NiVSi [Imma, orthorhombic]; BEEF-vdW; density of states within about 0.2 eV of the Fermi level 0.848 states/eV per atom
Hf2TiN2 [R-3m], +1.12% shear strain between [0001] and [1-100]; DFT-r2SCAN (remark: doubtful: the average over energy may be far from the value at the Fermi level itself, and can even change the other way); density of states within about 0.2 eV of the Fermi level 0.401 states/eV per atom
Y3Ag2Al [P-3m1]; LAK; density of states within about 0.2 eV of the Fermi level 0.677 states/eV per atom
CuTaGe$_{2}$ [P4/nmm, tetragonal]; DFT-PBEsol; density of states within about 0.2 eV of the Fermi level 0.256 states/eV per atom; shear modulus (Hill average) 82.12 GPa; Young's modulus (Hill average) 211.0 GPa; elastic constant C11 256.1 GPa; elastic constant C12 135.2 GPa; elastic constant C13 114.2 GPa
Ti5MoSi2 [P-4m2]; optB86b-vdW; density of states within about 0.2 eV of the Fermi level 1.424 states/eV per atom
AlNi$_{6}$Zr [P4/mmm, tetragonal], under 16 GPa; DFT-HSE06; density of states within about 0.2 eV of the Fermi level 0.415 states/eV per atom
tetragonal diplatinum silicide; DFT-PBEsol; density of states within about 0.2 eV of the Fermi level 0.250 states/eV per atom; mean Fermi velocity 10.52 10⁵ m/s; Drude plasma energy (mean over directions) 7.220 eV; Drude plasma energy (in the basal plane) 6.024 eV; Drude plasma energy (along c) 9.154 eV; resistivity times mean free path, ρλ (mean over directions) 10.92 10⁻¹⁶ Ω m²
PtMg$_{2}$ [C2/c, monoclinic]; DFT-PBEsol; density of states within about 0.2 eV of the Fermi level 0.295 states/eV per atom; Drude plasma energy (mean over directions) 5.344 eV; resistivity times mean free path, ρλ (mean over directions) 14.29 10⁻¹⁶ Ω m²
ZnCdGe [Cmcm, orthorhombic]; DFT-HSE06 (remark: doubtful: it relaxed to a cell whose proportions differ from the given one's by over 8%); density of states within about 0.2 eV of the Fermi level 0.220 states/eV per atom
IrVO$_{4}$ [Cmmm, orthorhombic], using the RuIrO$_{4}$ cell parameters; TPSS; density of states within about 0.2 eV of the Fermi level 0.590 states/eV per atom; spin polarisation near the Fermi level 43.15 %; largest spin moment on one atom 0.920 μB
AlNiCo$_{2}$ [P4/mmm, tetragonal], under 3 GPa; BEEF-vdW; density of states within about 0.2 eV of the Fermi level 1.166 states/eV per atom; mean Fermi velocity 1.833 10⁵ m/s; spin polarisation near the Fermi level -79.06 %; largest spin moment on one atom 1.397 μB
ZnCu$_{2}$Ti [Fm$\bar{3}$m, cubic]; revTPSS; density of states within about 0.2 eV of the Fermi level 0.414 states/eV per atom; mean Fermi velocity 4.403 10⁵ m/s